Computed values

PBEsol gives Ba$_3$Sr$_3$Pb$_2$SO (space group I$\bar{4}$2m) (remark: doubtful: it includes the strain energy of another functional's geometry) a Ba$_3$Sr$_3$Pb$_2$O$_2$–Ba$_3$Sr$_3$Pb$_2$S$_2$ mixing energy (P$\bar{4}$m2 endmembers as reference) of 1.033 meV per atom.
PBE predicts that a sheet of HfVSe2Te2 (space group Pm) (1 layer) (remark: doubtful) has a workfunction of 5.13 eV.
MACE-MPA-0+D3(BJ) (machine-learned potential) gives a sheet of NbOBrI (space group C2) (layer count 2) a cleavage energy of 0.26 J m-2.
PBE gives Ag$_2$GaAlS$_4$ (space group I$\bar{4}$) a theoretical widest DOS gap near the Fermi level E$_F$ of 1.500 eV and a theoretical energy gap between occupied and unoccupied states of 1.500 eV.
revPBE+D3(BJ) predicts that neutral gallium on the selenium site in a sheet of gallium(II) selenide (Se-rich environment, 36 atoms per supercell) (remark: doubtful: it includes the strain energy of another functional's geometry) has a defect formation enthalpy ΔH$_f$ of 4.21 eV.
LDA gives the neutral nitrogen self-interstitial in HfTi$_3$N$_4$ (space group R$\bar{3}$m) (supercell size: 32 atoms, reference: pure elements) (remark: doubtful: it includes the strain energy of another functional's geometry) a defect formation enthalpy ΔH$_f$ of 2.98 eV.
Experimentally, Si0.5Ge0.5 (alloy, amorphous) has an optical gap of 1.43 eV (film, hydrogenated a-Si,Ge:H, about 50 at.% Ge, magnetron sputtered, Tauc plot). PBE gives SiGe (space group Cm) (remark: doubtful: the k-points may have missed a band edge, or a crossing of bands) a theoretical widest DOS gap near the Fermi level E$_F$ of 0.589 eV and a theoretical energy gap between occupied and unoccupied states of 0.589 eV.
PBEsol predicts that Zr$_4$CN$_3$ (space group Pm$\bar{3}$m) has an average volume per atom of 12.0 Å³ per atom.